DFT results

1. TlCu2NbS4 (No. 40): r2SCAN+rVV10 magnetic moment 0.00 Bohr magnetons per atom
2. LiHo(CN2)2 (No. 60): r2SCAN+rVV10 (remark: 4f moments left out) magnetic moment 0.00 Bohr magnetons per atom